Calculated properties

| compound | case | method | remark | quadrupole coupling constant C_Q of ¹¹⁵In [MHz] |
|---|---|---|---|---|
| low-density a-InGaZnO4 model with ρ = 5.53 g·cm⁻³ | In atom (bonded to 5 O; 3.76 Å from the defect) at an O vacancy holding two H (charge 0; as two H on metals; the missing O was bonded to 4 In; nearest metals In at 2.1 Å, In at 2.3 Å, In at 2.3 Å, In at 2.5 Å and Zn at 3.5 Å) | LAK on r²SCAN geometries | such values missed their lab check, which had only other elements; a learned potential made the glass; the structure isn't a minimum in HSE06 | 159 |